## Ni₅ZnGa₂ (space group I4/mmm, No. 139)
r2SCAN meta-GGA results
L*: 79
a*: 0.00
CIELAB b*: 7
C*_ab: 7

## NaLiTcF₆ (space group P3̄1c, No. 163)
r2SCAN meta-GGA results
electron effective mass m_n* (density of states): 37 mₑ
effective conduction band density of states (300 K): 5.6e+21 cm⁻³
energy difference from the first conduction band to the next with the same spin: 0.00 eV
energy offset to the CBM of the other spin channel: 1.39 eV
hole mass: 35 mₑ
valence-band density-of-states effective mass: 23 mₑ

## Ca₂CoPdO₅ (space group Cmc2₁, No. 36)
r²SCAN+U results
bulk elastic modulus: 121 GPa

## Fe₂Rh (space group I4/mmm, No. 139)
r2SCAN meta-GGA results
N(E_F): 0.50 per eV per atom

## Sr₃CaIr (space group C2/c, No. 15)
r²SCAN+rVV10 results
shortest Ca–Ir distance: 2.80 Å
shortest Sr–Ir distance: 2.86 Å

## CuSbSe (space group Pnma, No. 62)
r2SCAN meta-GGA results
average QTAIM atomic volume of Cu: 16.1 Å³
average QTAIM atomic volume of Sb: 30.1 Å³
average QTAIM atomic volume of Se: 28.3 Å³

## RbCuPuTe₂Se (space group P2₁/m, No. 11)
r²SCAN+rVV10 results
N(E_F): 0.40 per eV per atom

## Nb5Ru6Au (space group Immm)
r2SCAN meta-GGA results
Re ε_r at 633 nm wavelength: 15
dielectric loss factor ε″ at 633 nm wavelength: 38

## SrCuP₂ (space group Cmcm, No. 63)
r2SCAN meta-GGA results
average interband dielectric loss factor ε″ over the 800–2500 nm band: 11

## Ag₂MnCr₂S₆ (space group C2/m, No. 12)
r²SCAN shifted to the HSE06 gap results
calculated offset of the absorption onset above the band gap: 0.27 eV
photon energy at which the direct absorption coefficient reaches 10 μm⁻¹: 1.72 eV
optical absorption coefficient for vertical transitions at a wavelength of 589 nm: 20 per μm
theoretical maximum power conversion efficiency of a 0.5 μm thick solar cell from direct absorption: 25.4 %

## MgAl₄VO₈ (space group R3m, No. 160)
r²SCAN+U results
ΔE_hull: 70 meV/atom
density: 3.85 g/cm³

## FeNi₂Rh (space group I4̄m2, No. 119)
r2SCAN meta-GGA results
interband ε_2 at 3 eV: 16
interband ε_2 at 5 eV: 6.0